First-principles data

Crystal, Symmetry, System, Theory, Remark, Computed band gap at the surface [eV]
rhombohedral LuYO3, "R-3, no. 148", "face: (0 1 2), atoms: as cut", a search for surface states (r2SCAN), -, 3.08
InGaAl2Te6, P1, face: (1 0 0), a search for surface states (r2SCAN), a learned potential puts a cut that couldn't be used 0.05 J/m² lower, 0.55
trigonal MgBe2Al2N4, "P-3m1, no. 164", -, a search for surface states (r2SCAN), -, 3.21
orthorhombic Al4Ge3O12, "P21212, no. 18", -, a search for surface states (r2SCAN), may differ on a face or cut of like energy, 3.96
calcite-type indium borate, -, "face: (1 0 4), atoms: as cut", a search for surface states (r2SCAN), -, 2.57